{"formula": "ScInAu2O6", "sg": "P2/m", "xc": "DFT-r2SCAN", "lowest optical phonon frequency at Γ (imaginary shown as negative) [cm⁻¹]": 76.44}
{"formula": "In2GaSb3", "sg": "Cmc21", "xc": "DFT-r2SCAN", "lowest optical phonon frequency at Γ (imaginary shown as negative) [cm⁻¹]": 31.74, "average lattice thermal conductivity at 300 K [W/(m K)]": 9.500, "lattice thermal conductivity (κ_xx + κ_yy + κ_zz)/3 at 300 K with one isotope per element [W/(m K)]": 9.558}